Computed values

| compound | space group | theory | result | lab value |
|---|---|---|---|---|
| AgCuB2F10 | P4, tetragonal | DFT (r2SCAN) | volumetric mass density 3.874 g cm⁻³; mean NN distance 1.562 Å; lattice parameter a 6.486 Å; cell length c 3.902 Å; mean bond length at the Ag site for 2-fold coordination 1.951 Å; mean bond length at the Cu site for 2-fold coordination 1.951 Å | - |
| Au5Lu2Y | Amm2, orthorhombic | DFT-PBEsol | volumetric mass density 14.21 g cm⁻³; mean NN distance 2.872 Å; lattice parameter a 3.648 Å; lattice constant b 12.65 Å; cell length c 7.213 Å; mean bond length at the Y site for 8-fold coordination 2.999 Å | - |
| Al2Ga2B2As5P | C2, monoclinic | hybrid DFT (HSE06) | volumetric mass density 4.493 g cm⁻³; mean NN distance 2.262 Å; lattice parameter a 5.281 Å; lattice constant b 16.45 Å; cell length c 5.281 Å; lattice angle β of the conventional cell 90.48 ° | - |
| ordered LaPtSi1.5Ge0.5 | Amm2, orthorhombic | DFT (r2SCAN) | volumetric mass density 8.553 g cm⁻³; mean NN distance 2.647 Å; lattice parameter a 4.307 Å; lattice constant b 4.360 Å; cell length c 17.06 Å; mean bond length at the Ge site for 3-fold coordination 2.512 Å | - |
| AuW | Pm-3m, cubic | DFT (r2SCAN) | volumetric mass density 19.05 g cm⁻³; mean NN distance 2.783 Å; mean bond length at the W site for 8-fold coordination 2.783 Å; mean bond length at the Au site for 8-fold coordination 2.783 Å | - |
| Lu4Y3LaO12 | Pm, monoclinic | DFT-PBEsol | volumetric mass density 7.944 g cm⁻³; mean NN distance 2.195 Å; lattice parameter a 5.609 Å; lattice constant b 8.235 Å; cell length c 5.872 Å; lattice angle β of the conventional cell 90.00 ° | - |
| ordered Ge0.5Sn0.25Si0.25O2 | Imm2, orthorhombic | DFT-PBEsol | volumetric mass density 5.983 g cm⁻³; mean NN distance 1.849 Å; lattice parameter a 6.254 Å; lattice constant b 6.372 Å; cell length c 5.852 Å; mean bond length at the Si site for 6-fold coordination 1.823 Å | - |
| ScY5SiSe3S2 | Cm, monoclinic | DFT (r2SCAN) | volumetric mass density 4.985 g cm⁻³; mean NN distance 2.756 Å; lattice parameter a 6.898 Å; lattice constant b 11.93 Å; cell length c 7.007 Å; lattice angle β of the conventional cell 109.0 ° | - |
| CuLi2Na2FrP2 | C2/m, monoclinic | hybrid DFT (HSE06) | volumetric mass density 3.343 g cm⁻³; mean NN distance 2.670 Å; lattice parameter a 9.196 Å; lattice constant b 5.312 Å; cell length c 8.979 Å; lattice angle β of the conventional cell 112.3 ° | - |
| ordered Hf2Sb0.25As0.75 | Amm2, orthorhombic | DFT (r2SCAN) | volumetric mass density 12.47 g cm⁻³; mean NN distance 2.776 Å; lattice parameter a 5.596 Å; lattice constant b 5.596 Å; cell length c 15.09 Å; mean bond length at the As site for 9-fold coordination 2.848 Å | - |
| ordered Cs0.5Rb0.5NaSe0.75S0.25 | I4mm, tetragonal | hybrid DFT (HSE06) | volumetric mass density 3.466 g cm⁻³; mean NN distance 3.124 Å; lattice parameter a 6.935 Å; cell length c 15.89 Å; mean bond length at the S site for 4-fold coordination 2.854 Å; mean bond length at the Se site for 4-fold coordination 2.946 Å | - |
| NiCu3Pd4Mn | Fmm2, orthorhombic | DFT-PBEsol | volumetric mass density 10.44 g cm⁻³; mean NN distance 2.547 Å; lattice parameter a 3.767 Å; lattice constant b 11.13 Å; cell length c 11.08 Å; mean bond length at the Cu site for 12-fold coordination 2.622 Å | - |
| Rh20Cr3V | Fmm2, orthorhombic | DFT (r2SCAN) | volumetric mass density 11.71 g cm⁻³; mean NN distance 2.632 Å; lattice parameter a 8.544 Å; lattice constant b 16.14 Å; cell length c 9.315 Å; mean bond length at the Cr site for 12-fold coordination 2.658 Å | - |
| TaTi3Cu3 | P6mm | DFT (r2SCAN) | volumetric mass density 8.338 g cm⁻³; mean NN distance 2.537 Å; lattice parameter a 4.898 Å; cell length c 4.939 Å; mean bond length at the Ta site for 14-fold coordination 2.854 Å; mean bond length at the Ti site for 14-fold coordination 2.897 Å | - |
| La5ScAs2S | Cm | DFT (r2SCAN) | volumetric mass density 5.829 g cm⁻³; mean NN distance 2.926 Å; lattice parameter a 13.93 Å; lattice constant b 4.101 Å; cell length c 9.193 Å; lattice angle β of the conventional cell 91.63 ° | - |
| NiPtAl | Pnma | DFT (r2SCAN) | volumetric mass density 11.96 g cm⁻³; mean NN distance 2.496 Å; lattice parameter a 5.161 Å; lattice constant b 3.933 Å; cell length c 7.680 Å; mean bond length at the Ni site for 12-fold coordination 2.658 Å | - |
| Bi3SbSeTe5 | Pm, monoclinic | r2SCAN+D3(BJ) | volumetric mass density 7.272 g cm⁻³; mean NN distance 3.035 Å; lattice parameter a 7.476 Å; lattice constant b 4.321 Å; cell length c 10.65 Å; lattice angle β of the conventional cell 103.4 ° | - |
| SrPb2Sn3Se9 | C2 | DFT-PBEsol | volumetric mass density 5.663 g cm⁻³; mean NN distance 2.787 Å; lattice parameter a 12.32 Å; lattice constant b 10.10 Å; cell length c 7.798 Å; lattice angle β of the conventional cell 108.5 ° | - |
| PtNiTa | Pmmn, orthorhombic | DFT-PBEsol | volumetric mass density 16.88 g cm⁻³; mean NN distance 2.640 Å; lattice parameter a 3.675 Å; lattice constant b 8.214 Å; cell length c 5.669 Å; mean bond length at the Ta site for 12-fold coordination 2.726 Å | - |
| In6TeSe2S12 | I4/m, tetragonal | hybrid DFT (HSE06) | volumetric mass density 4.157 g cm⁻³; mean NN distance 2.502 Å; lattice parameter a 7.291 Å; cell length c 20.43 Å; mean bond length at the Te site for 4-fold coordination 2.670 Å; mean bond length at the Se site for 4-fold coordination 2.525 Å | - |
| Ga4Pd2Cu2Y3 | Cm, monoclinic | DFT (r2SCAN) | volumetric mass density 7.258 g cm⁻³; mean NN distance 2.658 Å; lattice parameter a 15.71 Å; lattice constant b 4.151 Å; cell length c 6.875 Å; lattice angle β of the conventional cell 115.3 ° | - |
| Pb2NaK2Cl8 | P-1, triclinic | DFT (r2SCAN) | volumetric mass density 2.821 g cm⁻³; mean NN distance 2.797 Å; lattice parameter a 8.468 Å; lattice constant b 8.528 Å; mean bond length at the K site for 6-fold coordination 3.121 Å; mean bond length at the Na site for 6-fold coordination 2.869 Å | - |
| ordered ZrSe0.25S0.75 | I4mm, tetragonal | DFT (r2SCAN) | volumetric mass density 5.979 g cm⁻³; mean NN distance 2.645 Å; lattice parameter a 5.096 Å; cell length c 11.55 Å; mean bond length at the S site for 6-fold coordination 2.719 Å; mean bond length at the Se site for 6-fold coordination 2.766 Å | - |
| tetragonal yttrium niobate | - | hybrid DFT (HSE06) | volumetric mass density 5.535 g cm⁻³; mean NN distance 1.941 Å; lattice parameter a 5.185 Å; cell length c 10.97 Å; mean bond length at the Y site for 8-fold coordination 2.355 Å | density 5.7 g/cm³ (fergusonite, tetragonal, natural mineral), a = 5.16, c = 10.91 Å (scheelite) |